RPBE//rev-vdW-DF2 run on adsorbed CHC on the aluminum-terminated (001) surface of θ-phase CuAl₂ precovered by 13.7 oxygen atoms per square nanometer, supercell area of 1.46 nm² (remark: the same calculation in rev-vdW-DF2 missed its lab check on clean surfaces; the surface itself rearranges; the layer rearranges into a lower form than its reference; the layer has a lower arrangement that the search missed; may include a further rebuilding of the surface) finished: formation energy (against CH4(g) and H2(g)) = 3.55 eV, change in adsorption energy from the clean surface (positive if weaker) = -0.18 eV
optB88-vdW//rev-vdW-DF2 run on CH₂C(CH₂)O* on Ru(101̄5) (remark: the same calculation in rev-vdW-DF2 missed its lab check) finished: formation energy (against CH4(g), H2O(g) and H2(g)) = 1.53 eV
optB88-vdW//rev-vdW-DF2 run on SiHOC(CH₃)(CHC(CH₃)(O))/CoSi₂(110) (Co/Si termination) (remark: the same calculation in rev-vdW-DF2 missed its lab check) finished: formation energy (against CH4(g), H2O(g), SiH4(g) and H2(g)) = 2.93 eV
rev-vdW-DF2 run on CH₃NCCH adsorbed on the Al-terminated RuAl(100) surface (remark: this method missed its lab check) finished: formation energy (against CH4(g), NH3(g) and H2(g)) = 3.43 eV